First-principles data

Within r²SCAN, FeB-type hafnium monosilicide ((100)-plane biaxial strain: +1.5%, cell clamped out of plane) is found to have a DOS within ~0.2 eV of E_F of 0.209 states/eV per atom, a ΔE vs. the undeformed cell of 8.695 meV/atom and a ⟨σ_∥⟩ (tension positive) of 5.317 GPa.

InAl2P2Sb [P3m1] was studied in PET-OMAD-S (machine-learned potential), where its E_form equals -0.3 eV per atom.

Within PBEsol, SnSc2ZnN4 [#82] is found to have a V/N of 14 Å^3/atom.

ScSeF [#194] was studied in QSGW, where its calculated direct band gap equals 2.589 eV.

Within HSE06, HgAg2Se4 [#88] is found to have a calculated E_g of 0.3 eV.

Within r2SCAN+D3(BJ)-ATM, Al2Au2Se3Te [#5] (remark: doubtful) is found to have a hole effective mass (harmonic mean over directions) of 0.569 mₑ.

Within PBEsol, Ga3InP4 [#156] ((10-10)-plane biaxial strain: -3.6%, cell clamped out of plane) (remark: doubtful) is found to have a total (electronic + ionic) dielectric constant of 12.

Within PET-MAD-S 1.6+D3(BJ) (machine-learned potential), Y4Ge2Br3Cl [Cm] is found to have a V/N of 28 Å^3/atom.